First-principles data

PBE run on InYTe2 in #166 finished: calculated band gap = 0.07 eV
LDA run on UMo4Ir15 in R-3m, compare: mixture finished: LDA-calculated energy gap = 0.00 eV
r2SCAN run on InSBr in #11 finished: calculated density = 4.51 g/cm^3, decomposition energy ΔEd (compound minus competing phases) = 30 meV/atom, atomization energy per atom = 3.08 eV per atom
r2SCAN run on HfCu3LiS4 in #215 finished: clamped-ion permittivity ε∞ computed with the r2SCAN functional = 5.77